Simulation summary

clean TiN(100) surface, surface Ti atom (bonded to 5 N, and to S of the adsorbate; 0.1 Å below the adsorbate-free surface's top heavy atom) beside intact adsorbed HexSH, coverage 0.86 × 10¹⁴ cm⁻² by RPBE ΔSCF on r²SCAN+rVV10 geometries (remark: its lab check passed, but had no case like this; its calibration, in a metal, may not carry over) -> Ti 2p3/2 binding energy (referenced to the Fermi level, calibrated to one measured line) 454.81 eV
pristine C54 TiSi2(001), surface Ti atom (bonded to H and 8 Si, and to Si of the adsorbate; 0.1 Å below the adsorbate-free surface's top heavy atom; one of 2 alike) beside reacted Si2H6 (split into 2 × SiH3 (on Si and Ti)), coverage 0.64 × 10¹⁴ cm⁻² by r²SCAN ΔSCF on r²SCAN+rVV10 geometries (remark: its lab check passed, but had no case like this; the thin slab distorts; the surface is metastable, as it has a lower form; its calibration, in a metal, may not carry over; other products may be lower) -> Ti 2p3/2 binding energy (referenced to the Fermi level, calibrated to one measured line) 453.63 eV